{"formula": "transition state for diffusion of N into the Si/Ti-terminated C54-TiSi2(131) surface", "case": "axes a < b < c, 1.4 N atoms/nm², between its most stable site on the surface and that up to 2.15 Å deep", "xc": "rev-vdW-DF2", "N z-coordinate relative to the top atoms of the clean slab (positive towards vacuum) [angstrom]": -0.47, "d_min(N–Si) [angstrom]": 1.79, "d_min(N–Ti) [angstrom]": 1.90, "net charge on nitrogen (Bader partitioning) [e]": -1.85}